1. Zr2PdZn2 (space group P4/mbm), neutral Zr_Zn, 30-atom supercell, elemental reference states: PET-OMAD-S (machine-learned potential) formation energy 1.11 eV
2. Hf4S4Se3Te (space group P3m1): DFT (LDA) DOS within ~0.4 eV of E_F 0.168 states/eV per atom